Simulation summary

r²SCAN predicts that an In atom (bonded to 5 O; 3.54 Å from the defect) at an O vacancy (charge 0; the missing O was bonded to 2 In, 1 Ga and 1 Zn; nearest metals Zn at 1.6 Å, Ga at 1.7 Å, In at 2.4 Å, In at 2.6 Å and In at 3.5 Å) in amorphous In-Ga-Zn oxide (In:Ga:Zn = 2:3:1) (remark: not checked against measurements; a learned potential made the glass; with the core hole its sign may differ) has an In 1s binding energy shift in the initial-state approximation, relative to the In mean in the pristine film of 0.05 eV and an In 1s BE shift (initial state only, same atom, defective minus pristine) of 0.09 eV.

HSE06 ΔSCF on r2SCAN+rVV10 geometries predicts that a surface O atom (bonded to 2 Zr, and to Al of the adsorbate; 0.6 Å below the adsorbate-free surface's top heavy atom) beside the adsorbed product of the step O-H* + AlCl3 → O-AlCl2* + HCl on hydroxylated monoclinic ZrO2(001), with 7.5 bridging OH per nm² (coverage 0.93 per nm²) (remark: its lab check passed, but had no case like this; the product may have lower forms) has an E_B(O 1s) (adsorbate-free surface E_vac = 0, calibrated to one experimental line) of 535.08 eV and an O 1s core-level shift with respect to the substrate line of 0.03 eV.